At the r2SCAN level, a silicon dangling bond backed by one atom each of germanium, oxygen and silicon with added fluorine close to where HfO₂/SiO₂ meets Si₀.₅Ge₀.₅(001) strained to silicon (0.6 Å deep in Si₀.₅Ge₀.₅, from interface 1 at its top (001) face bordering SiO₂) (remark: one site in one model; shallow levels aren't counted; a lower structure may be missing) shows a charge state stable throughout the band gap of Si₀.₅Ge₀.₅ of 0.00 e. According to HSE06, an unsaturated bond on a Si atom bonded to three O atoms, close to the interface of SiO₂ on Si₀.₅Ge₀.₅(001) strained to match Si (in the amorphous SiO₂, 3.2 Å away from interface 2) (remark: one site in one model; shallow levels aren't counted) has a charge state stable throughout the band gap of Si₀.₅Ge₀.₅ of 0.00 e.